Calculations on Zr7TaHg8 (Fmmm) (dopants close together) with PET-OMat-S (machine-learned potential) yield an interaction energy of the pair (negative for attraction) of -0.046 eV. Calculations on Yb9Si13Ge2 (Cm) (intermediate defect pair) with HSEsol (remark: doubtful: it includes the strain energy of another functional's geometry) yield an interaction energy of the pair (negative for attraction) of -0.008 eV. With r2SCAN+rVV10, we obtain for ReSi5N8 (P1) (long dopant–dopant distance) (remark: doubtful: the reference from which the result counts may be unsound) an interaction energy of the pair (negative for attraction) of 0.335 eV. Calculations on LuCd8S9 (Cm) (middle pair) with PET-OMat-S (machine-learned potential) yield an interaction energy of the pair (negative for attraction) of 0.874 eV. With DFT (PBEsol), we obtain for Sr9Al8SnSi18 (P1) (intermediate defect pair) (remark: doubtful) an interaction energy of the pair (negative for attraction) of 0.125 eV. With MACE-MPA-0 (machine-learned potential), we obtain for CdAg5Al10 (Imm2) (intermediate defect pair) (remark: doubtful: the cells may differ in a second way, such as a distortion that only some of them made, so their differences needn't come from the stated change) an interaction energy of the pair (negative for attraction) of -0.014 eV. Calculations on ReGe5N6O3 (P1) (long dopant–dopant distance) with r2SCAN+rVV10 (remark: doubtful: it includes the strain energy of another functional's geometry) yield an interaction energy of the pair (negative for attraction) of -0.088 eV. With HSE06 hybrid DFT, we obtain for TaTi7Ru6Cu2 (Cm) (dopants close together) (remark: doubtful: it includes the strain energy of another functional's geometry) an interaction energy of the pair (negative for attraction) of 0.056 eV. With SevenNet-l3i5+D3(BJ) (machine-learned potential), we obtain for NiSb7Te6 (P1) (intermediate defect pair) (remark: doubtful) an interaction energy of the pair (negative for attraction) of -0.323 eV. With DFT (PBEsol), we obtain for Ga6Al2P2SiSb5 (Amm2) (far pair) an interaction energy of the pair (negative for attraction) of 0.075 eV. Calculations on Cd25Fe2S27 (Imm2) (close pair) with PET-OMat-S (machine-learned potential) yield an interaction energy of the pair (negative for attraction) of -0.254 eV. With r2SCAN+rVV10, we obtain for Zr3Ti5PN7 (P1) (dopants close together) (remark: doubtful: the reference from which the result counts may be unsound) an interaction energy of the pair (negative for attraction) of -0.552 eV.